Computed values

Q: What does r2SCAN give for IrPd in Fddd?
A: The calculated E_gap is 0.00 eV.

Q: What does r2SCAN give for Mn substituting for Li in Li3NbO4 in I-43m (1 in 12)?
A: The cell length a is 8.437 Å, the average distance from the impurity site to the 6 nearest atoms is 2.175 Å and the volumetric strain based on volume per atom is 1.828 %.

Task: estimate the PBEsol result for the (11-20) face of CeTi₂O₆ in P-31m (film 7.6 angstroms in thickness).
Answer: ionisation energy 6.85 eV

Task: estimate the HSEsol result for Ni₅B₃ in Fmmm.
Answer: average DOS within approximately ±0.4 eV of the Fermi level 0.302 states/eV per atom

Q: What does r2SCAN+D3(BJ)-ATM give for vanadium incorporated on the tantalum sublattice in a sheet of TaTe₂ (1 out of 12) (remark: doubtful: the cells may be in different spin or electronic states, so their differences needn't come from the stated change)?
A: The ΔE_sub is -0.63 eV.

Task: estimate the HSE06 result for gallium incorporated on the zinc sublattice (Ga_Zn) (9-fold site) in LaRh₂Zn₅ in Immm (1 out of 20).
Answer: ΔE_sub -0.43 eV

Task: estimate the HSE06 result for iodine incorporated on the selenium sublattice (I_Se) (next to 4 Cd) in Cd₃Hg₃S₄Se₂ in P3m1 (1 out of 6) (remark: doubtful: it includes the strain energy of another functional's geometry).
Answer: ΔE_sub 0.96 eV

Task: estimate the HSE06+D3(BJ) result for a neutral antimony interstitial (Sbᵢ) in InSbCl₆ in P312 (24-atom cell, μ_i = μ_i(pure element)) (remark: doubtful: it includes the strain energy of another functional's geometry).
Answer: formation energy E_f 1.99 eV

Task: estimate the PBEsol result for Ca2Cr3O8 in C2/m.
Answer: magnetic moment 0.46 Bohr magnetons per atom

Task: estimate the HISS result for a slab cut parallel to the (101) plane of Nb₅Ga₃ (thickness t ≈ 11 Å).
Answer: average DOS within approximately ±0.2 eV of the Fermi level 0.589 states/eV per atom

Q: What does PBEsol give for neutral antisite selenium on the lead sublattice (Se_Pb) (site 2 of 2) in Pb₆SSe₃Te₂ in C2/m (36-atom cell, μ_i = μ_i(pure element)) (remark: doubtful)?
A: The formation energy E_f is 1.69 eV.

Task: estimate the r2SCAN+D4 result for a neutral As interstitial in In2AlAs3 in P21 (48-atom cell, from the pure elements) (remark: doubtful: it includes the strain energy of another functional's geometry).
Answer: formation energy E_f 3.23 eV

Task: estimate the mBEEF result for Mn2Cl2BrI in Cm.
Answer: calculated widest DOS gap near the Fermi level E_F 2.185 eV and calculated HOMO-LUMO energy gap ΔE_HL 2.185 eV

Q: What does PBEsol give for Ge substituting for Ni (next to 8 Fe and 4 Mn) in Mn3Fe6PdNi2 in P4mm (1 in 8) (remark: doubtful: the cells may be in different spin or electronic states, so their differences needn't come from the stated change)?
A: The degree of spin polarisation around E_F is -0.30 %, the total spin magnetic moment of the cell is 48.19 Bohr magnetons and the maximum site-projected spin moment is 2.372 Bohr magnetons.

Task: estimate the vdW-DF-cx result for Pd substituting for Ir in La2IrGe3 in Fmmm (1 in 4).
Answer: average DOS within approximately ±0.4 eV of the Fermi level 0.466 states/eV per atom

Task: estimate the HSE06 result for SrPd₄Ag in F-43m.
Answer: average DOS within approximately ±0.4 eV of the Fermi level 0.461 states/eV per atom

Q: What does PBEsol give for the (100) surface of TiRh5Zn2 in I4/mmm (3.9 Å film)?
A: The E_vac − E_F is 4.86 eV.

Q: What does HSE06 give for the (100) face of Ca₂Au₂Al in C2/c (film 9.8 angstroms in thickness)?
A: The average DOS within approximately ±0.2 eV of the Fermi level is 0.380 states/eV per atom.

Task: estimate the LDA result for a neutral Se-on-Cl antisite in SbSeCl in P21/m (24-atom cell, from the pure elements).
Answer: formation energy E_f 1.49 eV

Task: estimate the OFR2 result for antimony incorporated on the platinum sublattice (Sb_Pt) in damiaoite (PtIn₂) (1 out of 8).
Answer: average DOS within approximately ±0.4 eV of the Fermi level 0.348 states/eV per atom

Task: estimate the PBEsol+DMFT result for Ba₆NiCu in P-31c.
Answer: maximum PM-phase persistent d-shell moment 0.000 Bohr magnetons and largest equal-time local magnetic moment of any d shell 0.797 Bohr magnetons

Task: estimate the r2SCAN result for the (100) face of Sc₂In₂GaN₅ in C2/m (film 13.8 angstroms in thickness).
Answer: E_vac − E_F 5.27 eV

Task: estimate the r2SCAN result for ZrTe₂ in C2/m.
Answer: calculated E_gap 0.00 eV

Q: What does vdW-DF give for the (100) face of Li₂RuSnO₆ in Pnn2 (film 4.9 angstroms in thickness)?
A: The magnetic moment is 0.00 Bohr magnetons per atom.

Q: What does r2SCAN give for germanium incorporated on the silicon sublattice (Ge_Si) in ZrCoSi in Pnma (doped with 12.5% germanium)?
A: The cell length a is 6.465 Å, the length of lattice vector b is 3.854 Å, the unit cell dimension c is 7.088 Å, the average distance from the impurity site to the 9 nearest atoms is 2.621 Å and the volumetric strain based on volume per atom is 0.591 %.

Task: estimate the MACE-MPA-0 (machine-learned potential) result for Al₄ZrSiO₁₀ in Amm2.
Answer: cell volume per atom 10.5 Å³/atom

Q: What does r2SCAN give for the (001) face of Ti₂Ta₂Nb₂C₃ in C2/m (film 21.7 angstroms in thickness)?
A: The E_vac − E_F is 4.51 eV.

Task: estimate the WC result for YScIn₂N₄ in I-4m2 (remark: doubtful).
Answer: hole eff. mass (directional harmonic avg.) 0.816 m₀

Q: What does PBEsol give for CaYPt2 in P4/mmm (remark: without LO-TO splitting)?
A: The ω_max(Γ) is 235 cm^-1.

Task: estimate the r2SCAN+D3(BJ) result for lead incorporated on the titanium sublattice (Pb_Ti) in Ti₂Cl₃I₃ in Amm2 (1 out of 8) (remark: doubtful: the cells may differ in a second way, such as a distortion that only some of them made, so their differences needn't come from the stated change).
Answer: cell length a 6.489 Å, length of lattice vector b 11.70 Å, unit cell dimension c 6.913 Å, average distance from the impurity site to the 7 nearest atoms 3.104 Å and volumetric strain based on volume per atom 6.391 %

Task: estimate the PBEsol result for TiTaCo2Al4 in P4mm.
Answer: cell volume per atom 14.3 Å³/atom

Q: What does LDA give for the (100) face of Zr₃SnN in Cmcm (film 5.1 angstroms in thickness) (remark: doubtful: it includes the strain energy of another functional's geometry)?
A: The E_surf is 2.23 J m⁻².